Al(C2H5)(OH)2 + H2O → Al(OH)3 + C2H6 (gas-phase protonolysis)
functional: ωB97X-D3(BJ)
Al-O distance (new bond in the first product): 1.69 Å
Al-O Mayer bond order (new bond in the first product): 1.23
Hirshfeld charge on the Al in the first product: 0.72 e
H-C distance (new bond in the second product): 1.10 Å
H-C Mayer bond order (new bond in the second product): 0.98

Al(CH3O)2Cl + CH3OH → Al(CH3O)3 + HCl (gas-phase protonolysis)
functional: ωB97X-D3(BJ)
Al-O distance (new bond in the first product): 1.68 Å
Al-O Mayer bond order (new bond in the first product): 1.18
Hirshfeld charge on the Al in the first product: 0.71 e
H-Cl distance (new bond in the second product): 1.28 Å
H-Cl Mayer bond order (new bond in the second product): 0.99

the reactant complex of the gas-phase ligand exchange Rh(hfac)(CO)2 + AlH(CH3)2 → RhH(CO)2 + Al(hfac)(CH3)2, singlet; hfac: hexafluoroacetylacetonate
functional: ωB97X-D3(BJ)
Al-O distance (bond that the reaction forms): 1.85 Å
Al-O Mayer bond order (bond that the reaction forms): 0.63

the reactant complex of the gas-phase ligand exchange Al(CH3CH(CH3)O)(CH3)2 + SiCl(CH3)3 → Al(CH3)2Cl + Si(CH3)3(OCH(CH3)2), singlet
functional: ωB97X-D3(BJ)
Al-O distance (bond that the reaction breaks): 1.73 Å
Al-O Mayer bond order (bond that the reaction breaks): 1.01
Si-Cl distance (bond that the reaction breaks): 2.13 Å
Si-Cl Mayer bond order (bond that the reaction breaks): 0.89
Al-Cl distance (bond that the reaction forms): 2.57 Å
Al-Cl Mayer bond order (bond that the reaction forms): 0.32